At the TASK on r²SCAN+rVV10 geometries level, a shorted PbTiO3 FeCAP (P4mm phase, (001) orientation) with RuO2-terminated SrRuO3(001) on both sides (17-cation-plane film, PbO termination, cubic perovskite SrRuO3 electrodes coherently strained to the film, sharp single-domain model, top terminal cation plane fully Ca-substituted, polarization pointing down, away from the top interface) (remark: not checked against measurements; sensitive to spin; a band edge is near the Fermi level in r2SCAN+rVV10, so carriers may spill into the film) shows an out-of-plane electric field in the film (negative if it opposes the polarization) of -4.9 MV/cm.
According to r²SCAN, the H-W pair (H_i–W_Hf) in hafnium zirconate (HfZrO4) in Pc (C1-symmetric defect in the +1 charge state, polar orthorhombic host with alternating hafnium and zirconium (001) planes) has a bond length H-O (at the defect) of 0.974 Å, a distance H···O (to the nearest acceptor that the defect's H faces) of 2.018 Å and a net spin moment of 2 μB.
According to HSE, an interstitial Mo atom in cubic GaAl3P4 in P-43m (alloy with an ordered atomic arrangement) (remark: a lower state may be missing; less sure for a partly filled d or f shell; this method missed its lab check) has a transition level above valence band (+2/+1) of 0.56 eV, a transition level below conduction band (+2/+1) of 1.75 eV, a transition level above valence band (+1/0) of 1.15 eV and a transition level below conduction band (+1/0) of 1.15 eV.
According to r²SCAN, a Ga atom (bonded to 4 O; 3.52 Å from the defect) at an O vacancy holding one H (charge -1; as H on metal; the missing O was bonded to 1 In and 2 Ga; nearest metals In at 1.5 Å, Ga at 2.1 Å, Ga at 2.1 Å, In at 3.2 Å and Ga at 3.4 Å) in amorphous In-Ga oxide (In:Ga = 2:1) (remark: such values missed their lab check; a learned potential made the glass; the structure isn't a minimum in HSE06; it may ionize in a larger cell; metals trap two of the electrons, and in HSE06 such forms are almost never as stable as charge +1; the sign means little, as η is near 1) has a quadrupole coupling C_Q of ⁷¹Ga of -21.4 MHz and a field-gradient asymmetry η of 0.99.
According to harmonic transition-state theory on r²SCAN+rVV10//rev-vdW-DF2, the dissociation (CH3)3CNH2* → CH3C(CH2)(CH3)NH2* + H* on the Mo(110) surface precovered with 1.1 toluene molecules per nm² (surface cell area 1.75 nm²) (remark: the same calculation in rev-vdW-DF2 missed its lab check on clean surfaces' barriers; any barrier to entering the layer is left out; may be too fast, as any rise to the separated fragments isn't counted) has a log10 of the reaction probability per collision from the gas (300 °C, if the layer doesn't block it) of 0.0.
According to r²SCAN+rVV10, the band of the Si-O stretch of OH bonded to Si (mixed with the bend of OH bonded to Si; motion of the slab's own bonds; the lower in wavenumber of 2 such; 2 modes per cell) at the reacting site after the step Hf-O-H* + HfCl4 → Hf-O-HfCl3* + HCl (earlier: HfCl4 binds at O-H and loses Cl as HCl, then H2O replaces the grafted group's Cl with OH, releasing HCl (three times)) on (101) surface of α-cristobalite SiO2 with 4.9 Q³ silanols/nm² (cell area 1.6 nm²) (remark: not checked against measurements; the product may have lower forms) has an infrared intensity (per cell, field normal to the surface) of 33 km/mol.
At the GGA-PBEsol level, the band of the W-C stretch of CH bonded to two C and W (mixed with the skeletal bend at CH bonded to two C and two W; skeletal bend at CH bonded to two C and W; the lower in wavenumber of 2 such; one mode per cell) at the reacting site after the step aniline → NHPh* + H* (aniline dissociates at a bond to H) on adsorbate-free W(110) (cell area 1.1 nm²) (remark: the product may have lower forms) shows a mean length of the stretching bonds of 2.201 Å.
According to r²SCAN, an In atom (neighbours O at 2.09, 2.14, 2.15, 2.19, 2.25 and 2.36 Å; nearest metal Ga at 2.97 Å; 5.24 Å from the defect) at an O vacancy holding one H (charge 0; as H on metal; the missing O was bonded to 1 In and 2 Zn; nearest metals Zn at 1.6 Å, Zn at 2.0 Å, In at 2.1 Å, Zn at 3.8 Å and In at 4.0 Å) in a-InGaZnO4 at a low density of 5.24 g/cm³ (remark: not checked against measurements; a learned potential made the glass; it may ionize in a larger cell; this method's Ga and In couplings were 30 to 70% too small in two measured radicals; the isotropic part lacks core polarization; this form is never the stable one in HSE06) has an isotropic ¹¹⁵In hyperfine coupling of 269 MHz, a principal ¹¹⁵In hyperfine value (smallest in size) of 266 MHz, a principal ¹¹⁵In hyperfine value (middle in size) of 267 MHz and a principal ¹¹⁵In hyperfine value (largest in size) of 275 MHz.